r2SCAN+rVV10 predicts that the reaction N-H* + HfCp2Me2 → N-Hf(C5H5)2Me* + CH4 (HfCp2Me2 = bis(cyclopentadienyl)dimethylhafnium) at a full inhibitor layer of acetic acid (bound by AcOH + NH2* → C2H3O2* + NH3; 4.3 per nm²) on a-Si3N4 surface bearing 4.3 NH2 groups and 4.3 NH groups per nm² (1.16 nm² surface unit cell) (remark: not checked against measurements; from a constrained structure, not a true saddle; its edge-sharing tetrahedra may be unusually reactive; one patch of a glass that a learned potential made; the slab has a lower form) has an apparent barrier (transition state vs. separated reactants) of 1.01 eV, an activation barrier from the adsorbed state of 1.87 eV and a change in transition-state energy on inhibition, inhibited minus uninhibited, most favourable site on each surface of 0.95 eV.
scalar-relativistic MP2 predicts that a free pair of neutral technetium and iodine atoms (lowest electronic state found, head-on collision, vs. center-of-mass energy) (remark: not checked against measurements) has a distance of closest approach at 1000 eV of 0.713 Å and a distance of closest approach at 3000 eV of 0.513 Å.
RPBE-D3//r2SCAN+rVV10 gives Si2H6 adsorbed on Si0.5Ge0.5(100)-(2×1), with one Cl on each dimer atom (coverage 0.82 per nm², reacted: split into SiH3Cl (with Cl from the surface, unbound) and SiH3 (on Ge), 1 Si-Si bond opened) (remark: not checked against measurements; one random arrangement of the alloy; other products may be lower) an energy of reactive adsorption from the gas phase, negative for exothermic adsorption of -0.82 eV.
scalar-relativistic r2SCAN gives an isolated pair of neutral Cr and Tl atoms (lowest electronic state found) a highest occupied molecular orbital energy at a separation of 1.3 Å of -4.83 eV, a highest occupied molecular orbital energy at a separation of 1.4 Å of -4.22 eV, a highest occupied molecular orbital energy at a separation of 1.5 Å of -3.92 eV, a highest occupied molecular orbital energy at a separation of 1.6 Å of -3.93 eV, a highest occupied molecular orbital energy at a separation of 1.8 Å of -3.64 eV and a highest occupied molecular orbital energy at a separation of 2 Å of -3.41 eV.
transition-state theory on rev-vdW-DF2//r2SCAN+rVV10 predicts that trimethoxy(phenyl)silane adsorbed on SiOCH, modeled as methylated amorphous SiO2 with 2.8 Si-CH3 and 1.4 OH per nm² (1.45 nm² surface unit cell) (remark: not checked against measurements; one patch of a glass that a learned potential made; the slab may have a lower form) has a molecular desorption activation energy from the local Arrhenius slope at 250 °C of 0.93 eV, a log10[k_des,mol (s⁻¹)] at 150 °C of 8.5, a log10[k_des,mol (s⁻¹)] at 250 °C of 10.7, a log10[k_des,mol (s⁻¹)] at 350 °C of 12.1 and a log10[k_des,mol (s⁻¹)] at 450 °C of 13.1.
HSE06 at r2SCAN's lattice gives interstitial N in bixbyite In2O3 (Ia-3) (charge +1, C1 symmetry, local vibrational mode: the only one, mainly a stretch of O-N) (remark: its lab check passed, but had no case like this) a harmonic vibrational frequency of 1577 cm-1.
LAK on r2SCAN geometries predicts that a Zn atom (neighbours O at 1.94, 1.94, 2.12, 2.16 and 2.49 Å; nearest metal Zn at 2.89 Å; 4.74 Å from the defect) at an O vacancy (charge +1; the missing O was bonded to 1 In, 1 Ga and 2 Zn; nearest metals Ga at 1.9 Å, Zn at 2.2 Å, Zn at 2.3 Å, In at 2.5 Å and Zn at 3.3 Å) in amorphous InGaZnO4 (remark: not checked against measurements; a learned potential made the glass; it may ionize in a larger cell; the isotropic part lacks core polarization; this form is never the stable one in HSE06) has a Fermi contact term a_iso for ⁶⁷Zn of 25.8 MHz, a principal ⁶⁷Zn HFCC (smallest in magnitude) of 24.9 MHz, a ⁶⁷Zn hyperfine tensor eigenvalue of second-largest magnitude of 25.4 MHz and a principal ⁶⁷Zn hyperfine coupling constant of largest magnitude of 27.1 MHz.
rev-vdW-DF2//r2SCAN+rVV10 gives SiMe3Cl adsorbed on bare monoclinic ZrO2(-111) (coverage 0.75 per nm², reacted: split into SiC3H9 (on O) and Cl (on Zr), 1 Si-Cl bond opened) (remark: not checked against measurements; other products may be lower) an energy of reactive adsorption from the gas phase, negative for exothermic adsorption of -2.12 eV.
rev-vdW-DF2 gives a bilayer of α-In2Se3-type Ga2S3 (fourfold side down) in AbBcA CbBaC stacking (atomic planes listed from the bottom, A/B/C for anions and a/b/c for cations) (remark: not checked against measurements; sensitive to the choice of valence shells) an energy relative to AbBcA BaAcB stacking of 1.86 meV per unit cell and a vdW gap d_vdW (atomic plane to atomic plane) of 3.102 Å.
DFT (PBEsol) gives Se on C's site in 3C-SiC (F-43m) (charge +2) a selenium–silicon distance for the 4 closest silicon neighbors of 2.24 Å and a radial force constant kr between Se and each of its 4 nearest Si neighbours of 11.1 eV/Å².
LDA on r2SCAN+rVV10 geometries predicts that a shorted capacitor of tetragonal (P4mm) BaTiO3 (001) between Rh-ended RhAl(001) electrodes (17 cation planes thick, ending in BaO, CsCl-type RhAl strained to fit the film, abrupt single-domain model) (remark: the same calculation in r2SCAN+rVV10 missed its lab check; the electrode is strained by up to 5.7%; a band edge may be pinned at the Fermi level; includes any change in the interface's bonding) has a ΔφBn on switching P from pointing toward the electrode to pointing away from it of -0.05 eV.
optB88-vdW//rev-vdW-DF2 gives Ru(CH2CHCHCH)(CO)3* dissociation into Ru(CO)3* and CH2CHCHCH* on Ru(0001) (remark: the same calculation in rev-vdW-DF2 missed its lab check; the barrier may be far too high, as the path may not begin at the reactant's lowest pose) an ETS − EIS, with the adsorbed reactant as initial state of 0.49 eV.
r2SCAN+rVV10 with HSE06 band edges gives Ge on As's site in zinc-blende InAs (F-43m) (remark: this method missed its lab check) a highest stable charge state of 0.00 e and a lowest thermodynamically stable charge state of -1 e.
PBE0-D3(BJ)//ωB97X-D3(BJ) predicts that the gas-phase dissociative ionization e⁻ + ZrCpH3 → ZrCpH2 + H⁺ + 2 e⁻ (remark: not checked against measurements) has a 0 K thermochemical limit for the reaction of 16.61 eV.
r2SCAN+rVV10 predicts that the reaction Si2Cl6 → Si2Cl5* + Cl* at a full inhibitor layer of butanethiol (bound by BuSH → C4H9* + S* + ½ H2; 2.7 per nm²) on clean W(110) surface (1.48 nm² surface unit cell) (remark: an unconfirmed saddle) has a net Bader charge of the reacting W atom at the TS of 0.32 e, a net Bader charge of the reacting Cl atom at the TS of -0.74 e and a net Bader charge of the reacting Si atom at the TS of 2.04 e.
one-shot HSE06 on r2SCAN+rVV10 orbitals and geometries predicts that an unsupported (112) thin film of I41/amd anatase TiO2 with a thickness of 10 metal-atom layers (bare surfaces) (remark: not checked against measurements) has a surface energy per unit area (mean of both faces) of 0.86 J/m².
DD-r2SCAN + one-dimensional multiphonon theory with HSE06 coupling predicts that a Sn substitutional adjacent to a lattice vacancy in diamond cubic Si (total magnetic moment 2 μB for q = 0 and 1 μB for q = -1) (remark: it has rearranged away from the named sites; the spin is unsure; other routes probably dominate; such values missed their lab check badly, and real capture can be far faster) has an electron capture cross section by direct multiphonon emission at room temperature for the defect in charge state 0 of 6.5e-24 cm².
HSE06-D3(BJ)//r2SCAN+rVV10 gives the reaction In* + 3 F* + Zn(C2H5)2(g) → In vacancy + InF2(C2H5)(g) + ZnF(C2H5)(g) at a top In atom (originally bonded to 6 F) on (01-12)-oriented InF3 surface (surface unit cell of 1.17 nm²) (remark: r2SCAN+rVV10 missed its lab check on which materials etch) an energy of the overall reaction per atom removed of 3.98 eV.
r2SCAN on r2SCAN+rVV10 geometries predicts that an unsupported 6-cation-layer HfO2 (001) slab cleaved from the monoclinic P21/c phase (clean surface, 2×1 supercell) (remark: not checked against measurements) has a surface energy per unit area (mean of both faces) of 1.77 J/m², an energy with respect to the bulk monoclinic (P21/c) phase of 484.6 meV per cation and a magnitude of the vacuum-level step across the film of 0.00 eV.
r2SCAN+rVV10+SOC predicts that Pb on Se's site in free-standing monolayer 2H-WSe2 (remark: such values missed their lab check) has a (−1/−2) double acceptor level above the valence band of 1.90 eV, a (−1/−2) double acceptor level below the conduction band of -0.49 eV and a position of the -1/-2 defect transition level relative to E_vac of -3.18 eV.
ωB97M-V/SMD//B3LYP-D4 with 12 explicit outer waters plus a DLPNO-CCSD(T) correction found without them predicts that the aqueous equilibrium [In(H2O)6]³⁺ + C5H5N ⇌ [In(C5H5N)(H2O)5]³⁺ + H2O (ligand, in any protonation state: pyridine) (remark: the same calculation in ωB97M-V/SMD missed its lab check; the method's mean absolute error on like measurements is 2.3 log units) has a decadic logarithm of the complexation constant at 25 °C of 5.9.
rev-vdW-DF2 predicts that the reaction Ta(CH3)3Cl2* + H* → Ta(CH3)3Cl* + HCl* on Si-terminated TaSi2(10-12) (remark: this method puts whole depositions too far uphill) has an energy of reaction with all species adsorbed separately of 1.33 eV.
LAK ΔSCF on r2SCAN geometries predicts that a Si atom (bonded to 3 O at 1.63 to 1.67 Å and 1 Si at 2.49 Å; 1.3 Å from the defect's centre; 4.4 Å into the amorphous SiO2 from the electrode's outer plane) at an O vacancy (3.8 Å into the amorphous SiO2 from the electrode's outer plane) in a stack of Ru(0001)/a-SiO2/Ru(0001) (+1.1 O/nm²) (remark: atoms' shifts narrowly missed their lab check; one small model of the interface; the shift's zero is unsure by a few tenths of an eV; the frozen core made Si's shifts 12% too large in test molecules) has a shift in the silicon 2p core-electron binding energy from its mean between 3 and 5.5 Å from the metal in defect-free amorphous SiO2 of -1.05 eV.
DFT (r2SCAN) predicts that In at the coincidence interface of Cu(111) with Ru(0001) (substituting for Cu 3.2 Å from the interface plane, one solute atom per 0.72 nm², matched at 13:12 surface cells, rotated by 16.1°, Ru strained by -2.7% and -2.7%) (remark: not checked against measurements; an idealized interface, with no sites tried inside the Ru) has an E_seg vs. substitutional solute in bulk Cu (E_seg < 0: segregation favored) of -0.06 eV.